DFT results

At the G0W0 from r²SCAN level, the Zn-Ga-Al compound ZnGaAl2 in #166 shows a lifetime of electrons at 2 eV by G0W0 of 14.6 fs, an inelastic mean free path of electrons at 2 eV by G0W0 of 19.1 nm, an inelastic mean free path of electrons at 5 eV by G0W0 of 4.0 nm, a lifetime of holes at 2 eV by G0W0 of 13.4 fs and an inelastic mean free path of holes at 2 eV by G0W0 of 14.9 nm.
According to G0W0 from r²SCAN, B2 LuIr has a lifetime of electrons at 2 eV by G0W0 of 9.0 fs, an inelastic mean free path of electrons at 2 eV by G0W0 of 6.7 nm, an inelastic mean free path of electrons at 5 eV by G0W0 of 2.7 nm, a lifetime of holes at 2 eV by G0W0 of 10.1 fs and an inelastic mean free path of holes at 2 eV by G0W0 of 4.1 nm.
At the G0W0 from r²SCAN level, the Mg-Cd-In compound MgCdIn2 in #123 shows a lifetime of electrons at 2 eV by G0W0 of 12.6 fs, an inelastic mean free path of electrons at 2 eV by G0W0 of 19.5 nm, an inelastic mean free path of electrons at 5 eV by G0W0 of 4.0 nm, a lifetime of holes at 2 eV by G0W0 of 9.4 fs and an inelastic mean free path of holes at 2 eV by G0W0 of 13.4 nm.
According to G0W0 from r²SCAN, Mg2Re4Si5 in Ibam (start: r²SCAN) has a lifetime of electrons at 2 eV by G0W0 of 7.2 fs, an inelastic mean free path of electrons at 2 eV by G0W0 of 1.6 nm, a lifetime of holes at 2 eV by G0W0 of 7.5 fs, an inelastic mean free path of holes at 2 eV by G0W0 of 1.7 nm and an inelastic mean free path of electrons at 5 eV by G0W0 of 1.1 nm.
At the G0W0 from r²SCAN level, the Pt-Sn compound Pt2Sn5 in #166 shows a lifetime of electrons at 2 eV by G0W0 of 12.5 fs, an inelastic mean free path of electrons at 2 eV by G0W0 of 10.9 nm, an inelastic mean free path of electrons at 5 eV by G0W0 of 2.7 nm, a lifetime of holes at 2 eV by G0W0 of 12.4 fs and an inelastic mean free path of holes at 2 eV by G0W0 of 7.3 nm.
According to G0W0 from r²SCAN, the Ir-Al compound IrAl4 in #12 (start: r²SCAN) has a lifetime of electrons at 2 eV by G0W0 of 15.0 fs, an inelastic mean free path of electrons at 2 eV by G0W0 of 7.8 nm, a lifetime of holes at 2 eV by G0W0 of 7.2 fs, an inelastic mean free path of holes at 2 eV by G0W0 of 2.8 nm and an inelastic mean free path of electrons at 5 eV by G0W0 of 2.0 nm.
According to G0W0 from r²SCAN, the lutetium carbide LuC in #225 has a lifetime of electrons at 2 eV by G0W0 of 4.0 fs, an inelastic mean free path of electrons at 2 eV by G0W0 of 3.6 nm, an inelastic mean free path of electrons at 5 eV by G0W0 of 2.3 nm, a lifetime of holes at 2 eV by G0W0 of 1.0 fs and an inelastic mean free path of holes at 2 eV by G0W0 of 0.5 nm.
According to G0W0 from r²SCAN, the rhenium germanide ReGe2 in #12 (start: r²SCAN) has a lifetime of electrons at 2 eV by G0W0 of 9.4 fs, an inelastic mean free path of electrons at 2 eV by G0W0 of 3.7 nm, a lifetime of holes at 2 eV by G0W0 of 5.4 fs, an inelastic mean free path of holes at 2 eV by G0W0 of 1.7 nm and an inelastic mean free path of electrons at 5 eV by G0W0 of 1.8 nm.
At the G0W0 from r²SCAN level, the hafnium beryllium arsenide HfBeAs in #187 shows a lifetime of electrons at 2 eV by G0W0 of 7.3 fs, an inelastic mean free path of electrons at 2 eV by G0W0 of 4.8 nm, an inelastic mean free path of electrons at 5 eV by G0W0 of 1.2 nm, a lifetime of holes at 2 eV by G0W0 of 9.7 fs and an inelastic mean free path of holes at 2 eV by G0W0 of 6.5 nm.
According to G0W0 from r²SCAN, the tin antimonide Sn5Sb6 in #166 (start: r²SCAN) has a lifetime of electrons at 2 eV by G0W0 of 9.5 fs, an inelastic mean free path of electrons at 2 eV by G0W0 of 8.7 nm, a lifetime of holes at 2 eV by G0W0 of 8.1 fs, an inelastic mean free path of holes at 2 eV by G0W0 of 7.2 nm and an inelastic mean free path of electrons at 5 eV by G0W0 of 2.4 nm.
According to G0W0 from r²SCAN, the Hg-Cd-Zn compound HgCdZn in #156 has a lifetime of electrons at 2 eV by G0W0 of 15.5 fs, an inelastic mean free path of electrons at 2 eV by G0W0 of 21.1 nm, an inelastic mean free path of electrons at 5 eV by G0W0 of 4.8 nm, a lifetime of holes at 2 eV by G0W0 of 9.6 fs and an inelastic mean free path of holes at 2 eV by G0W0 of 12.0 nm.
According to G0W0 from r²SCAN, the Sc-Pd compound Sc4Pd in #139 (start: r²SCAN) has a lifetime of electrons at 2 eV by G0W0 of 3.1 fs, an inelastic mean free path of electrons at 2 eV by G0W0 of 0.5 nm, a lifetime of holes at 2 eV by G0W0 of 2.0 fs, an inelastic mean free path of holes at 2 eV by G0W0 of 1.1 nm and an inelastic mean free path of electrons at 5 eV by G0W0 of 0.3 nm.
At the G0W0 from r²SCAN level, the bismuth antimonide Bi3Sb4 in #166 (start: r²SCAN) shows a lifetime of electrons at 2 eV by G0W0 of 12.4 fs, an inelastic mean free path of electrons at 2 eV by G0W0 of 21.0 nm, a lifetime of holes at 2 eV by G0W0 of 6.5 fs, an inelastic mean free path of holes at 2 eV by G0W0 of 6.6 nm and an inelastic mean free path of electrons at 5 eV by G0W0 of 2.8 nm.
At the G0W0 from r²SCAN level, AuGe5Te4 in #166 (start: r²SCAN) shows a lifetime of electrons at 2 eV by G0W0 of 11.7 fs, an inelastic mean free path of electrons at 2 eV by G0W0 of 10.7 nm, a lifetime of holes at 2 eV by G0W0 of 8.9 fs, an inelastic mean free path of holes at 2 eV by G0W0 of 6.2 nm and an inelastic mean free path of electrons at 5 eV by G0W0 of 1.8 nm.
According to G0W0 from r²SCAN, the Sc-Zr compound Sc2Zr in #63 (start: r²SCAN) has a lifetime of electrons at 2 eV by G0W0 of 3.5 fs, an inelastic mean free path of electrons at 2 eV by G0W0 of 0.7 nm, a lifetime of holes at 2 eV by G0W0 of 1.6 fs, an inelastic mean free path of holes at 2 eV by G0W0 of 0.6 nm and an inelastic mean free path of electrons at 5 eV by G0W0 of 0.2 nm.
According to G0W0 from r²SCAN, SnSb4As3 in R3m (start: r²SCAN) has a lifetime of electrons at 2 eV by G0W0 of 15.7 fs, an inelastic mean free path of electrons at 2 eV by G0W0 of 9.7 nm, a lifetime of holes at 2 eV by G0W0 of 8.1 fs, an inelastic mean free path of holes at 2 eV by G0W0 of 4.9 nm and an inelastic mean free path of electrons at 5 eV by G0W0 of 1.9 nm.
According to G0W0 from r²SCAN, cupric telluride in #225 has a lifetime of electrons at 2 eV by G0W0 of 14.2 fs, an inelastic mean free path of electrons at 2 eV by G0W0 of 15.7 nm, an inelastic mean free path of electrons at 5 eV by G0W0 of 3.1 nm, a lifetime of holes at 2 eV by G0W0 of 5.6 fs and an inelastic mean free path of holes at 2 eV by G0W0 of 2.6 nm.
According to G0W0 from r²SCAN, the Pt-Cu compound PtCu4 in #87 has a lifetime of electrons at 2 eV by G0W0 of 12.1 fs, an inelastic mean free path of electrons at 2 eV by G0W0 of 13.8 nm, an inelastic mean free path of electrons at 5 eV by G0W0 of 2.3 nm, a lifetime of holes at 2 eV by G0W0 of 7.6 fs and an inelastic mean free path of holes at 2 eV by G0W0 of 1.2 nm.
At the G0W0 from r²SCAN level, the iridium boride Ir2B3 in #194 shows a lifetime of electrons at 2 eV by G0W0 of 8.5 fs, an inelastic mean free path of electrons at 2 eV by G0W0 of 5.5 nm, an inelastic mean free path of electrons at 5 eV by G0W0 of 1.5 nm, a lifetime of holes at 2 eV by G0W0 of 6.8 fs and an inelastic mean free path of holes at 2 eV by G0W0 of 4.0 nm.
According to G0W0 from r²SCAN, Lu2PSe in #194 has a lifetime of electrons at 2 eV by G0W0 of 6.0 fs, an inelastic mean free path of electrons at 2 eV by G0W0 of 3.2 nm, an inelastic mean free path of electrons at 5 eV by G0W0 of 0.6 nm, a lifetime of holes at 2 eV by G0W0 of 18.1 fs and an inelastic mean free path of holes at 2 eV by G0W0 of 7.4 nm.
According to G0W0 from r²SCAN, the Sc-Ti-Ta compound Sc3TiTa2 in #99 (start: r²SCAN) has a lifetime of electrons at 2 eV by G0W0 of 3.1 fs, an inelastic mean free path of electrons at 2 eV by G0W0 of 0.5 nm, a lifetime of holes at 2 eV by G0W0 of 2.1 fs, an inelastic mean free path of holes at 2 eV by G0W0 of 0.5 nm and an inelastic mean free path of electrons at 5 eV by G0W0 of 0.2 nm.
At the G0W0 from r²SCAN level, tantalum trisulphide in #11 (start: r²SCAN) shows a lifetime of electrons at 2 eV by G0W0 of 4.7 fs, an inelastic mean free path of electrons at 2 eV by G0W0 of 1.5 nm, a lifetime of holes at 2 eV by G0W0 of 12.0 fs, an inelastic mean free path of holes at 2 eV by G0W0 of 4.6 nm and an inelastic mean free path of electrons at 5 eV by G0W0 of 0.8 nm.
According to G0W0 from r²SCAN, the Fe-Co-Rh compound Fe2CoRh in #225 (start: r²SCAN) has a lifetime of electrons at 2 eV by G0W0 of 2.8 fs, an inelastic mean free path of electrons at 2 eV by G0W0 of 1.4 nm, a lifetime of holes at 2 eV by G0W0 of 12.8 fs, an inelastic mean free path of holes at 2 eV by G0W0 of 2.6 nm, an inelastic mean free path of electrons at 5 eV by G0W0 of 1.1 nm and a ratio of majority to minority electrons' paths at 2 eV by G0W0 of 30.3.
According to G0W0 from r²SCAN, Cu3Sn in I4/mmm has a lifetime of electrons at 2 eV by G0W0 of 14.8 fs, an inelastic mean free path of electrons at 2 eV by G0W0 of 19.4 nm, an inelastic mean free path of electrons at 5 eV by G0W0 of 4.3 nm, a lifetime of holes at 2 eV by G0W0 of 22.6 fs and an inelastic mean free path of holes at 2 eV by G0W0 of 10.9 nm.
According to G0W0 from r²SCAN, ZrCd2 in I4/mmm (start: r²SCAN) has a lifetime of electrons at 2 eV by G0W0 of 6.1 fs, an inelastic mean free path of electrons at 2 eV by G0W0 of 3.4 nm, a lifetime of holes at 2 eV by G0W0 of 3.7 fs, an inelastic mean free path of holes at 2 eV by G0W0 of 2.9 nm and an inelastic mean free path of electrons at 5 eV by G0W0 of 1.4 nm.
According to G0W0 from r²SCAN, the In-Sn compound InSn3 in #221 has a lifetime of electrons at 2 eV by G0W0 of 10.0 fs, an inelastic mean free path of electrons at 2 eV by G0W0 of 12.8 nm, an inelastic mean free path of electrons at 5 eV by G0W0 of 2.6 nm, a lifetime of holes at 2 eV by G0W0 of 8.3 fs and an inelastic mean free path of holes at 2 eV by G0W0 of 10.7 nm.
At the G0W0 from r²SCAN level, Y3Te2Se in P-3m1 (start: r²SCAN) shows a lifetime of electrons at 2 eV by G0W0 of 3.4 fs, an inelastic mean free path of electrons at 2 eV by G0W0 of 1.3 nm, a lifetime of holes at 2 eV by G0W0 of 2.7 fs, an inelastic mean free path of holes at 2 eV by G0W0 of 1.5 nm and an inelastic mean free path of electrons at 5 eV by G0W0 of 0.6 nm.
According to G0W0 from r²SCAN, the gallium tin antimonide GaSn3Sb4 in #221 (start: r²SCAN) has a lifetime of electrons at 2 eV by G0W0 of 11.9 fs, an inelastic mean free path of electrons at 2 eV by G0W0 of 13.1 nm, a lifetime of holes at 2 eV by G0W0 of 4.8 fs, an inelastic mean free path of holes at 2 eV by G0W0 of 5.5 nm and an inelastic mean free path of electrons at 5 eV by G0W0 of 3.7 nm.
At the G0W0 from r²SCAN level, Rb4Pd in Cmcm (start: r²SCAN) shows a lifetime of electrons at 2 eV by G0W0 of 2.1 fs, an inelastic mean free path of electrons at 2 eV by G0W0 of 0.8 nm, a lifetime of holes at 2 eV by G0W0 of 3.6 fs, an inelastic mean free path of holes at 2 eV by G0W0 of 0.6 nm and an inelastic mean free path of electrons at 5 eV by G0W0 of 0.1 nm.
According to G0W0 from r²SCAN, the Cu-In compound CuIn in #191 has a lifetime of electrons at 2 eV by G0W0 of 14.6 fs, an inelastic mean free path of electrons at 2 eV by G0W0 of 14.6 nm, an inelastic mean free path of electrons at 5 eV by G0W0 of 3.5 nm, a lifetime of holes at 2 eV by G0W0 of 13.5 fs and an inelastic mean free path of holes at 2 eV by G0W0 of 8.5 nm.
According to G0W0 from r²SCAN, dimolybdenum phosphide in #11 (start: r²SCAN) has a lifetime of electrons at 2 eV by G0W0 of 7.3 fs, an inelastic mean free path of electrons at 2 eV by G0W0 of 2.2 nm, a lifetime of holes at 2 eV by G0W0 of 9.4 fs, an inelastic mean free path of holes at 2 eV by G0W0 of 2.5 nm and an inelastic mean free path of electrons at 5 eV by G0W0 of 0.8 nm.
According to G0W0 from r²SCAN, ScTa2S6 in P-31m has a lifetime of electrons at 2 eV by G0W0 of 1.8 fs, an inelastic mean free path of electrons at 2 eV by G0W0 of 0.4 nm, an inelastic mean free path of electrons at 5 eV by G0W0 of 0.4 nm, a lifetime of holes at 2 eV by G0W0 of 5.6 fs and an inelastic mean free path of holes at 2 eV by G0W0 of 1.4 nm.